First-principles data

| Formula | Space group | Case | Functional | Remark | Result | observed |
|---|---|---|---|---|---|---|
| Fe2O19Ti8 | No. 12 | - | r²SCAN+U | - | bulk elastic modulus 224 GPa | - |
| CCr3Fe3Ge2 | No. 38 | - | r2SCAN meta-GGA | - | net magnetic moment μ 0.0 μB per atom | - |
| Mn2P3Ru | No. 62 | double counting: fixed, bands: r2scan, kelvin: 600 | r²SCAN+DMFT at 600 K with a fixed double counting, paramagnetic | - | energy gap from paramagnetic DMFT 0.0 eV; largest dynamically screened local magnetic moment along a single axis in the paramagnetic phase (DMFT) 1.23 μB; largest equal-time local moment ⟨m_z²⟩^(1/2) from dynamical mean-field theory (DMFT) 2.19 μB | - |
| MnFe4Ga3 | I4/mmm | - | r2SCAN meta-GGA | - | maximum local magnetic moment 3.53 μB; saturation magnetization 0.00 T; spin polarization ratio at the Fermi energy (absolute value) 0.00 %; lowest energy among non-FM spin configurations, referenced to FM -5 meV per magnetic atom | - |
| BCr3Fe3Si2 | No. 189 | - | r2SCAN meta-GGA | - | bulk elastic modulus 175 GPa | - |
| TcRu3 | Pmmn | - | r2SCAN meta-GGA | - | G-modulus 207 GPa; elastic modulus 517 GPa | - |
| InO3W | No. 26 | - | r2SCAN meta-GGA | - | net magnetic moment μ 0.0 μB per atom | - |
| (02-27) HfMn2Ti4 surface | No. 166 | - | r2SCAN meta-GGA | - | specific surface energy 1.7 J m⁻² | - |
| Al8B18Mn | No. 166 | double counting: fixed, bands: r2scan, kelvin: 600 | r²SCAN+DMFT at 600 K with a fixed double counting | - | smaller of the magnetic-ion shares of the valence and conduction band edge states in DMFT, taken as 0 when no gap exists or a wide band sets it 0.00 % | - |
| GeV2O5 | C2/c | - | r2SCAN meta-GGA | - | maximum local magnetic moment 1.47 μB; saturation magnetization 0.58 T; lowest energy among non-FM spin configurations, referenced to FM 2 meV per magnetic atom | - |
| Co2NiPt | No. 40 | - | r²SCAN+DMFT at 600 K with a fixed double counting, paramagnetic | - | energy gap from paramagnetic DMFT 0.0 eV; largest equal-time local moment ⟨m_z²⟩^(1/2) from dynamical mean-field theory (DMFT) 1.65 μB; largest dynamically screened local magnetic moment along a single axis in the paramagnetic phase (DMFT) 0.90 μB | - |
| Al3CdSb5 | No. 4 | - | r²SCAN+rVV10 | - | formation enthalpy -0.2 eV atom⁻¹ | - |
| Ba3F4P2 | No. 13 | - | r2SCAN meta-GGA | - | average volume per atom 23 Å3/atom | - |
| hcp Fe | - | - | r2SCAN meta-GGA | - | net magnetic moment μ 2.8 μB per atom | Fe (bcc ferrite (α)): saturation moment per atom = 2.22 μB |
| PbSnSr | No. 10 | - | r²SCAN+rVV10 | - | G-modulus 19 GPa; elastic modulus 50 GPa | - |
| GaNbSbO5 | P-1 | - | PET-MAD, harmonic, on a structure that the potential relaxed and DFT didn't | - | MLIP-predicted lowest ω_opt(Γ) (< 0 if imaginary) 17 cm-1; highest Γ-point phonon frequency without LO-TO splitting (machine-learning potential) 826 cm-1; phonon ω_min over cell-doubling q (ML potential, < 0 if imaginary) 10 cm-1; frequency of the most unstable phonon mode with a machine-learned interatomic potential (negative, or 0 if all modes are stable) 0 cm-1; upper limit of the phonon spectrum predicted by an ML potential 840 cm-1; average vibrational frequency calculated with a machine-learned force field 347 cm-1 | - |
| LaYMgO4 | Pnma | - | r2SCAN meta-GGA | - | ρ 4.84 g cm⁻³; energy relative to competing phases 66 meV per atom; E_coh 6.50 eV atom⁻¹ | - |
| AlMoNbO7 | No. 8 | - | r²SCAN+rVV10 | - | net magnetic moment μ 0.0 μB per atom | - |
| BaH6MnRu | No. 186 | - | r2SCAN meta-GGA | - | formation enthalpy -0.3 eV atom⁻¹ | - |
| Be2Cu3O5 | No. 131 | - | r²SCAN+U | - | maximum altermagnetic spin splitting 0.97 eV; mean altermagnetic band splitting 0.339 eV | - |
| CoRhIn2 | Fm-3m | - | r2SCAN meta-GGA | - | formation enthalpy -0.2 eV atom⁻¹ | - |
| BaLaMnF7 | P21/c | - | r²SCAN+U | the magnetic order is undecided | maximum local magnetic moment 4.24 μB; saturation magnetization 0.40 T; lowest energy among non-FM spin configurations, referenced to FM 0.0 meV per magnetic atom | - |
| AgRuV2 | No. 129 | - | r2SCAN meta-GGA | - | ρ 9.05 g cm⁻³; energy relative to competing phases 20 meV per atom; E_coh 4.89 eV atom⁻¹; N(E_F) 0.58 per eV per atom | - |
| Nb2Se | No. 12 | - | r2SCAN meta-GGA | - | net magnetic moment μ 0.0 μB per atom | - |